beta-quartz-type aluminium orthophosphate, (0001) plane strained biaxially by -2% / SevenNet-0 (machine-learned potential) / ΔE vs. the undeformed cell 3.957 meV/atom / average in-plane stress (tensile positive) -2.189 GPa
monoclinic ordered Ga0.2Al0.8P0.4Sb0.5As0.1 [C2, No. 5], (001) plane strained biaxially by +2% / CHGNet 0.3.0 (machine-learned potential) / ΔE vs. the undeformed cell 2.582 meV/atom / average in-plane stress (tensile positive) 0.736 GPa
rhombohedral Cu4 Fe3 [R3, No. 146], (10-10) plane strained biaxially by +1.5% / EAM (force field) / ΔE vs. the undeformed cell 3.045 meV/atom / average in-plane stress (tensile positive) 2.526 GPa
orthorhombic Bi1 In4 P2 Sb1 [Pmm2, No. 25], -1.5% axial strain in the [100] direction / PBEsol+D3(BJ) / ΔE vs. the undeformed cell 1.409 meV/atom / uniaxial tensile stress (negative in compression) -1.002 GPa
orthorhombic Cd3 S1 Te2 [Imm2, No. 44], (001) plane strained biaxially by -3%, remaining dimensions unchanged / Stillinger-Weber (force field) / ΔE vs. the undeformed cell 18.39 meV/atom / average in-plane stress (tensile positive) -3.378 GPa
trigonal Al5 As1 Ga1 P5 [P3m1, No. 156], (0001) plane strained biaxially by -2.4% / GFN1-xTB (tight binding) / ΔE vs. the undeformed cell 12.55 meV/atom / average in-plane stress (tensile positive) -4.032 GPa
SnO2 [Fd-3m], +4.5% shear strain between [110] and [001] / DFT (PBEsol) / ΔE vs. the undeformed cell 6.713 meV/atom / shear stress 3.195 GPa
cubic F1 Mg6 N1 Si2 [Fm-3m, No. 225], (111) plane strained biaxially by +1.6% / PET-MAD-S 1.6 (machine-learned potential) / ΔE vs. the undeformed cell 3.679 meV/atom / average in-plane stress (tensile positive) 2.362 GPa
trigonal Hf2 N4 Zr3 [P-3m1, No. 164], (0001) plane strained biaxially by +3%, remaining dimensions unchanged / r²SCAN-L / ΔE vs. the undeformed cell 35.87 meV/atom / average in-plane stress (tensile positive) 14.11 GPa
hexagonal Ta1 Ti5 [P-62m, No. 189], -1.2% axial strain in the [0001] direction / EAM (force field) / ΔE vs. the undeformed cell 1.492 meV/atom / uniaxial tensile stress (negative in compression) -2.106 GPa
rhombohedral Cs1 La1 S2 [R-3m, No. 166], (11-20) plane strained biaxially by +1.6% / PET-OMat-S (machine-learned potential) / ΔE vs. the undeformed cell 3.774 meV/atom / average in-plane stress (tensile positive) 1.107 GPa
titanium(IV) oxide(B), +1% [100] uniaxial strain, lateral dimensions fixed / rigid-ion Morse (force field) (remark: doubtful: it relaxed to a cell whose proportions differ from the given one's by over 8%) / ΔE vs. the undeformed cell 0.587 meV/atom / uniaxial tensile stress (negative in compression) 1.503 GPa
orthorhombic ordered GeSe0.25Te0.75 [Pmc21, No. 26], (001) plane strained biaxially by -1.5% / r²SCAN+rVV10 / ΔE vs. the undeformed cell 4.989 meV/atom / average in-plane stress (tensile positive) -1.846 GPa
orthorhombic Co3 Cu6 Ti1 Zr2 [Fmmm, No. 69], (001) plane strained biaxially by -1.6% / PET-OMat-S (machine-learned potential) / ΔE vs. the undeformed cell 4.780 meV/atom / average in-plane stress (tensile positive) -3.604 GPa
orthorhombic Fe2 Ni1 Pd3 Pt2 [Amm2, No. 38], -4.5% axial strain in the [010] direction / EAM (force field) / ΔE vs. the undeformed cell 15.69 meV/atom / uniaxial tensile stress (negative in compression) -8.700 GPa
hexagonal Al1 Pd2 Y1 [P63/mmc, No. 194], (0001) plane strained biaxially by +2% / PET-OMAD-S (machine-learned potential) / ΔE vs. the undeformed cell 8.657 meV/atom / average in-plane stress (tensile positive) 3.778 GPa
In3AlAs2Sb2 [P-4m2], +2.4% uniaxial strain along [100] / DFT (PBEsol) / ΔE vs. the undeformed cell 2.965 meV/atom / uniaxial tensile stress (negative in compression) 1.499 GPa
trigonal Mo1 O6 Ta1 Ti1 [P-31c, No. 163], -1.5% axial strain in the [11-20] direction / SevenNet-0 (machine-learned potential) / ΔE vs. the undeformed cell 1.500 meV/atom / uniaxial tensile stress (negative in compression) -2.711 GPa
monoclinic Cs2 In1 Sb1 [P21/m, No. 11], +0.5% axial strain in the [010] direction / PET-OMAD-S (machine-learned potential) / ΔE vs. the undeformed cell 0.076 meV/atom / uniaxial tensile stress (negative in compression) 0.105 GPa
CuAu-ordered copper indium disulfide, -0.5% axial strain in the [110] direction / rMS-RPBEl / ΔE vs. the undeformed cell 0.135 meV/atom / uniaxial tensile stress (negative in compression) -0.202 GPa
sphalerite-type cadmium(II) selenide, (110) plane strained biaxially by +2.4% / DFT (PBEsol) / ΔE vs. the undeformed cell 7.605 meV/atom / average in-plane stress (tensile positive) 1.894 GPa
trigonal ordered Sn0.8Ge0.2S0.8Se1.2 [P3m1, No. 156], +2.4% axial strain in the [0001] direction / MACE-MPA-0+D3(BJ) (machine-learned potential) / ΔE vs. the undeformed cell 1.332 meV/atom / uniaxial tensile stress (negative in compression) 0.743 GPa
rhombohedral Mo1 Ta7 [R-3m, No. 166], +2.4% axial strain in the [1-100] direction / PET-OMat-S (machine-learned potential) / ΔE vs. the undeformed cell 3.223 meV/atom / uniaxial tensile stress (negative in compression) 2.466 GPa
NiAs-type niobium(II) sulfide [P63/mmc, No. 194], -3% axial strain in the [1-100] direction / PET-MAD-S 1.6 (machine-learned potential) / ΔE vs. the undeformed cell 6.549 meV/atom / uniaxial tensile stress (negative in compression) -4.321 GPa
Ti3Co2Ni [C2/c], -1.5% uniaxial strain along [001] / MACE-MPA-0 (machine-learned potential) / ΔE vs. the undeformed cell 1.679 meV/atom / uniaxial tensile stress (negative in compression) -2.623 GPa
stannite Cu2MnSnS4 [I-42m], +0.5% uniaxial strain along [001] / MACE-MPA-0 (machine-learned potential) / ΔE vs. the undeformed cell 0.058 meV/atom / uniaxial tensile stress (negative in compression) 0.178 GPa
monoclinic Co1 Fe5 Ge1 Mn1 [P2/m, No. 10], (100) plane strained biaxially by +2% / SevenNet-0 (machine-learned potential) / ΔE vs. the undeformed cell 9.130 meV/atom / average in-plane stress (tensile positive) 6.077 GPa
Fe2Co5Ni5 [C2/m], +1% biaxial strain in the (010) plane, other dimensions held / PET-OMat-S (machine-learned potential) / ΔE vs. the undeformed cell 2.764 meV/atom / average in-plane stress (tensile positive) 3.917 GPa
cubic Cr3 Ge1 [Pm-3n, No. 223], (111) plane strained biaxially by -4.5% / DFT (r2SCAN) / ΔE vs. the undeformed cell 79.77 meV/atom / average in-plane stress (tensile positive) -25.75 GPa
monoclinic bismuth(III) bromide [P21/c, No. 14], +0.5% axial strain in the [010] direction / vdW-DF2 / ΔE vs. the undeformed cell 0.058 meV/atom / uniaxial tensile stress (negative in compression) 0.095 GPa
C24H16F4I2N2 [P-1], +1.2% uniaxial strain along [010] / PET-OMat-S+D3(BJ) (machine-learned potential) / ΔE vs. the undeformed cell 0.046 meV/atom / uniaxial tensile stress (negative in compression) 0.117 GPa
cubic barium silicide, (001) plane strained biaxially by +0.75% / DFT (r2SCAN) / ΔE vs. the undeformed cell 0.846 meV/atom / average in-plane stress (tensile positive) 0.756 GPa